{"formula": "PtIr₂Cu₃", "sg": "P6̄m2", "case": "+2.25% isotropic strain within the (0001) plane", "xc": "HSE06", "calculated bandgap energy [eV]": 0.0}